Ba2Ag3Ge5 [P-4m2] / r2SCAN meta-GGA / density ρ 6.90 g/cm^3 / decomposition energy (negative if stable) 51 meV per atom / cohesion energy 3.54 eV per atom / electronic density of states at the Fermi level N(E_F) 0.33 per eV per atom
Re3B4C [P6_3/mmc, no. 194] / r2SCAN meta-GGA / density ρ 13.74 g/cm^3 / decomposition energy (negative if stable) 122 meV per atom / cohesion energy 7.11 eV per atom / electronic density of states at the Fermi level N(E_F) 0.18 per eV per atom
YNiAl2 [Cmcm] / r2SCAN+rVV10 / density ρ 4.76 g/cm^3 / decomposition energy (negative if stable) -39 meV per atom / cohesion energy 4.86 eV per atom / electronic density of states at the Fermi level N(E_F) 0.38 per eV per atom
MgInSbTe [P3m1, no. 156] / r2SCAN+rVV10 / density ρ 5.18 g/cm^3 / cohesion energy 2.91 eV per atom
AlSnF5 [C2/c] / r2SCAN meta-GGA / density ρ 4.27 g/cm^3 / decomposition energy (negative if stable) 40 meV per atom / cohesion energy 4.81 eV per atom
CaNb2O4 [Pbcm, no. 57] / r2SCAN meta-GGA / density ρ 5.47 g/cm^3 / decomposition energy (negative if stable) 17 meV per atom / cohesion energy 6.67 eV per atom
LaIn3O6 [R-3] / r2SCAN meta-GGA / density ρ 6.20 g/cm^3 / decomposition energy (negative if stable) 80 meV per atom / cohesion energy 5.06 eV per atom
LaYO2Te [Cmcm, no. 63] / r2SCAN meta-GGA / density ρ 6.16 g/cm^3 / decomposition energy (negative if stable) 9 meV per atom / cohesion energy 6.47 eV per atom